Calculated properties

* amorphous InGaZnO4 generated with a cooling rate of 3 K/ps, O atom (bonded to 1 In, 1 Ga and 1 Zn; 3.53 Å from the defect) at interstitial H (charge +1; as a hydroxyl; nearest metals Zn at 2.4 Å, Zn at 2.5 Å, In at 2.6 Å, Ga at 2.9 Å and In at 3.0 Å): HSE06 on r²SCAN geometries (remark: such values missed their lab check; a learned potential made the glass; includes a lasting rearrangement of the glass) quadrupole coupling C_Q of ¹⁷O 4.71 MHz